1. SnSiO4 (space group Cmmm): GGA-PBE computed E_gap 2.41 eV
2. tetragonal CoCu2Ti (space group P4mm): r²SCAN total DOS at the Fermi energy 0.454 states/eV per atom
3. SnZr5N8 (space group R-3m): LDA (remark: doubtful: it includes the strain energy of another functional's geometry) ΔHf -1.50 eV atom⁻¹
4. KLaHf2O6 (space group P4/mmm), at 6 GPa: GGA-PBEsol wavenumber of the lowest-lying optical phonon at the Brillouin zone centre (negative if imaginary) -28.02 cm-1
5. monoclinic B4Mn3Ta (space group Pm): GGA-PBE ΔHf -0.45 eV atom⁻¹
6. rhombohedral PbSnTe2 (space group R-3m): GGA-PBEsol atomic volume 32.0 A^3/atom
7. hexagonal PdPtRu2Si2 (space group P-6m2): GGA-PBE computed E_gap 0.00 eV
8. hexagonal AlInO3 (space group P6_3/mmc): GW (G0W0 from PBE) computed E_gap 3.77 eV
9. trigonal AlCu2GaO4 (space group P-3m1): LDA ΔHf -1.95 eV atom⁻¹
10. trigonal Cu2Ir (space group P-3m1), -1.5% equibiaxial strain in (0001): GGA-PBE wavenumber of the lowest-lying optical phonon at the Brillouin zone centre (negative if imaginary) 84.28 cm-1
11. Sc2GaN3 (space group P-3m1): GGA-PBE (remark: without LO-TO splitting) highest Γ-point phonon frequency 634 cm-1
12. tetragonal FNSrZn (space group P4/nmm): HSE06@PBE computed Eg^dir 2.549 eV
13. monoclinic GeSi5Sn2 (space group Cm): PET-MAD-S 1.6 (machine-learned potential) wavenumber of the lowest-lying optical phonon at the Brillouin zone centre (negative if imaginary) 76.52 cm-1
14. trigonal Al2O6ScY (space group P-3m1), +1.2% equibiaxial strain in (10-10): HSE computed Eg^dir 5.891 eV
15. tetragonal InNaO (space group P4/mmm), +1.5% equibiaxial strain in (001): GGA-PBE DOS within ~0.2 eV of EF 0.220 states/eV per atom, Fermi-surface average of vF 5.176 10⁵ m/s, total energy per atom referenced to zero strain 1.348 meV atom⁻¹, average in-plane normal stress (+ tensile, − compressive) 1.053 GPa
16. TiSi (space group Cmmm), +1.5% biaxial strain in the (001) plane: PET-OMAD-S (machine-learned potential) (remark: without LO-TO splitting) highest Γ-point phonon frequency 364 cm-1